First-principles data

crystal	space group	functional	result
BaPbP2O7	Pnma	r2SCAN	Ba-site Vzz -4.17 ×10²¹ V/m²; ηQ(Ba) 0.09; magnitude of the Ba quadrupole coupling constant 23.8 MHz; highest Ba NQR frequency 11.9 MHz; Pb-site Vzz -9.33 ×10²¹ V/m²; ηQ(Pb) 0.21
NaPbO(AsO4)	C2/c	r2SCAN	As-site Vzz -1.77 ×10²¹ V/m²; ηQ(As) 0.42; magnitude of the As quadrupole coupling constant 13.3 MHz; highest As NQR frequency 6.83 MHz
C7H8O9PbS	P-1	r2SCAN+rVV10	Pb-site Vzz -17.1 ×10²¹ V/m²; ηQ(Pb) 0.80; S-site Vzz 1.39 ×10²¹ V/m²; ηQ(S) 0.93; magnitude of the S quadrupole coupling constant 2.33 MHz; highest S NQR frequency 1.32 MHz
ScTiIr	Pnma	r2SCAN	Sc-site Vzz -1.47 ×10²¹ V/m²; ηQ(Sc) 0.17; magnitude of the Sc quadrupole coupling constant 7.82 MHz; highest Sc NQR frequency 1.67 MHz; Ti-site Vzz 1.77 ×10²¹ V/m²; ηQ(Ti) 0.59
La3Mn2Sb3O14	R-3m	r2SCAN+U	La-site Vzz 8.83 ×10²¹ V/m²; ηQ(La) 0.94; magnitude of the La quadrupole coupling constant 44.0 MHz; highest La NQR frequency 8.54 MHz; Sb-site Vzz -15.3 ×10²¹ V/m²; ηQ(Sb) 0.01
Sc6GeTe5	C2/m	r2SCAN	Ge-site Vzz 0.38 ×10²¹ V/m²; ηQ(Ge) 0.79; magnitude of the Ge quadrupole coupling constant 1.80 MHz; highest Ge NQR frequency 0.284 MHz
YMgGa6	P4/mmm	r2SCAN	Y-site Vzz 1.83 ×10²¹ V/m²; ηQ(Y) 0.00; Mg-site Vzz 0.05 ×10²¹ V/m²; ηQ(Mg) 0.00; magnitude of the Mg quadrupole coupling constant 0.243 MHz; highest Mg NQR frequency 0.073 MHz
Sc2Ti4Ge3C3	C2/c	r2SCAN	Sc-site Vzz -0.48 ×10²¹ V/m²; ηQ(Sc) 0.38; magnitude of the Sc quadrupole coupling constant 2.55 MHz; highest Sc NQR frequency 0.538 MHz
Tl2ZnSiTe4	I-42m	r2SCAN+rVV10	Tl-site Vzz -4.99 ×10²¹ V/m²; ηQ(Tl) 0.06; Zn-site Vzz -0.80 ×10²¹ V/m²; ηQ(Zn) 0.00; magnitude of the Zn quadrupole coupling constant 2.37 MHz; highest Zn NQR frequency 0.710 MHz
ordered CuGa0.5Al0.5Se2	I-42m	r2SCAN	Cu-site Vzz -1.55 ×10²¹ V/m²; ηQ(Cu) 0.00; magnitude of the Cu quadrupole coupling constant 8.23 MHz; highest Cu NQR frequency 4.11 MHz; Ga-site Vzz 1.16 ×10²¹ V/m²; ηQ(Ga) 0.00
Ba2ZnS3	Pnma	r2SCAN+rVV10	Zn-site Vzz -3.44 ×10²¹ V/m²; ηQ(Zn) 0.16; magnitude of the Zn quadrupole coupling constant 10.1 MHz; highest Zn NQR frequency 3.03 MHz
K2Ag2CaCl6	C2/m	r2SCAN+rVV10	K-site Vzz -0.56 ×10²¹ V/m²; ηQ(K) 0.43; magnitude of the K quadrupole coupling constant 0.816 MHz; highest K NQR frequency 0.420 MHz; Ag-site Vzz 13.1 ×10²¹ V/m²; ηQ(Ag) 0.62
GeTa3(PO4)6	R3	r2SCAN	Ge-site Vzz 0.178 ×10²¹ V/m²; ηQ(Ge) 0.00; magnitude of the Ge quadrupole coupling constant 0.842 MHz; highest Ge NQR frequency 0.140 MHz
YNbB4	P6/mmm	r2SCAN	B-site Vzz 0.13 ×10²¹ V/m²; ηQ(B) 0.00; magnitude of the B quadrupole coupling constant 0.129 MHz; highest B NQR frequency 0.065 MHz
ordered RbZnAs0.5P0.5	P-6m2	r2SCAN+rVV10	Rb-site Vzz -6.08 ×10²¹ V/m²; ηQ(Rb) 0.00; magnitude of the Rb quadrupole coupling constant 19.6 MHz; highest Rb NQR frequency 9.81 MHz; As-site Vzz -3.63 ×10²¹ V/m²; ηQ(As) 0.00
ZrNi6Sn	P4/mmm	r2SCAN	Zr-site Vzz 2.27 ×10²¹ V/m²; ηQ(Zr) 0.00; magnitude of the Zr quadrupole coupling constant 9.65 MHz; highest Zr NQR frequency 2.90 MHz; Sn-site Vzz 0.35 ×10²¹ V/m²; ηQ(Sn) 0.00